First-principles data

formula  system  method  remark  result
CH3C* dissociation into CH3* and C* on the Al/Ni-terminated NiAl(110) surface  -  harmonic transition-state theory on r2SCAN+rVV10//rev-vdW-DF2  the same calculation in rev-vdW-DF2 missed its lab check on barriers  log10 k_f(200 °C) in s⁻¹ -1.4; log10 k_f(300 °C) in s⁻¹ 1.2; log10 k_f(400 °C) in s⁻¹ 3.0; log10 of the reverse rate coefficient in s⁻¹ per surface site at 300 °C, for unit coverages of the reacting species 5.3
2H-molybdenum diselenide  Ti_Mo defect  r2SCAN+rVV10 with HSE06 band edges  this method missed its lab check  lowest stable charge state q -2 e
H2O adsorbed on the bare (10-10) facet of Ru  undissociated, 1.09 molecules/nm²  rev-vdW-DF2  -  d_min(O_ads-Ru_surf) 2.26 Å
[FeF3(H2O)3] in water  high-spin octahedral, S = 5/2  B3LYP-D4/C-PCM with no outer waters  -  r(O–H) for the most positive H 0.972 Å; zero point energy E_ZP 207.5 kJ mol⁻¹; coordination number of Fe 6
bare Co(0001) surface  reaction Hacac → acac* + H* (by O-H scission; Hacac = acetylacetone (enol)), simulation cell cross-section 0.84 nm²  r2SCAN+rVV10  this method missed its lab check on barriers  activation energy E_a referenced to the adsorbed state 0.73 eV; E_TS relative to the separated reactants -0.62 eV
wurtzite Al0.75Sc0.25N with Y on 4.17% of the cation sites  stress-free, one quasi-random Al34Sc12Y2N48 cell  HSE06 on r2SCAN+rVV10 geometries  this method missed its lab check  theoretical band gap (counting any defect levels) 4.69 eV
F⁻-promoted hydrolytic rupture of the silicon–silicon bond in a SiH2(SiH3)-SiH3 cluster representing silicon in aqueous medium  1 M etchant, +3 explicit H2O, direct reaction, no adduct formed  B3LYP-D4/C-PCM  this method missed its lab check; rough, as its top isn't a saddle  G(top) − G(bottom) at 25 °C for the two points that set the ωB97M-V barrier 123.1 kJ mol⁻¹
the gas-phase dissociative ionization e⁻ + GaF3(CO) → GaF2(CO) + F⁺ + 2 e⁻  -  B2GP-PLYP-D3(BJ)//ωB97X-D3(BJ)  not checked against measurements  thermodynamic threshold (T = 0 K) 22.82 eV
a-InGaZnO (In:Ga:Zn = 3:1:2)  O atom (bonded to 2 In and 2 Zn; 3.76 Å from the defect) at an O vacancy (charge 0; the missing O was bonded to 3 In; nearest metals In at 1.3 Å, In at 1.9 Å, In at 2.6 Å, In at 3.6 Å and Zn at 3.8 Å)  LAK on r2SCAN geometries  such values missed their lab check; a learned potential made the glass  ¹⁷O quadrupolar coupling constant C_Q 2.04 MHz
4H-silicon carbide  Sc_Si defect, 4H structure, k site of the Si sublattice, defect charge -1  r²SCAN  -  on-site spring constant k_min of scandium in the most compliant direction 17.6 eV/Å²; on-site IFC of Sc (intermediate axis) 21.9 eV/Å²; largest eigenvalue of the on-site force-constant matrix of Sc 21.9 eV/Å²
a-Al2O3 with an OH site density of 7.2 sites/nm²  reaction Ru(tmm)(CO)3 → Ru(tmm)(CO)2* + CO (Ru(tmm)(CO)3 = tricarbonyl(trimethylenemethane)ruthenium) at a full inhibitor layer of acetic acid (bound by AcOH + OH* → C2H3O2* + H2O; 5.4 per nm²), simulation cell cross-section 1.11 nm²  optB88-vdW//r2SCAN+rVV10  not checked against measurements; a higher saddle may lie on the way; a surface atom is drawn up, over an unknown barrier; an unconfirmed saddle; one patch of a glass that a learned potential made; the reference layer relaxed to a lower form; the slab has a lower form  E_TS relative to the separated reactants 2.29 eV; activation energy E_a referenced to the adsorbed state 2.99 eV; shift of the transition-state energy by the inhibitor, inhibited less uninhibited surface, each at its best site 1.72 eV
polar orthorhombic HfO2 (space group Pca2_1) with 3.12% of the cations replaced by Gd and 3.12% by Ta  unstressed, disorder represented by a single Hf30GdTaO64 quasirandom cell  HSE06 on r2SCAN+rVV10 geometries  not checked against measurements; 4f levels left out  theoretical band gap (counting any defect levels) 5.36 eV
reaction Sc(Me-amd)Cp2(g) + 2 [AlI3]2(g) + 5 H2(g) → Al3Sc(s) + AlCp(g) + CpH(g) + CH3NCCH2(g) + HCN(g) + 12 HI(g)  Me-amd: N,N'-dimethylacetamidinate  ωB97M(2) with measured sublimation enthalpies and rev-vdW-DF2's formation energy of the solid  the same calculation in ωB97M-V missed its lab check  reaction enthalpy at 298 K 19.94 eV
hexafluoroacetylacetone (enol) adsorbed on bare Rh(111)  undissociated, 1.01 molecules/nm²  vdW-DF2  -  d_min(C_ads-Rh_surf) 2.22 Å
gas-phase reaction ZrEt3 → ZrEt2 + Et  -  ωB97M-V//PBE0-D3(BJ)  not checked against measurements; a ground state's spin is unsure  bond dissociation enthalpy (BDE) at 298 K 271.7 kJ mol⁻¹; reaction Gibbs free energy at 298 K and 1 bar 228 kJ mol⁻¹; reaction Gibbs free energy at 500 K and 1 bar 195 kJ mol⁻¹; reaction Gibbs free energy at 700 K and 1 bar 162 kJ mol⁻¹
wurtzite Al0.75Sc0.25N with Mg on 4.17% of the cation sites and O on 4.17% of the anion sites  stress-free, one quasi-random Al34Sc12Mg2N46O2 cell  HSE  the same calculation in r2SCAN+rVV10 missed its lab check  ε_∞ perpendicular to c 4.55; ε_zz^∞ (z ∥ c) 4.72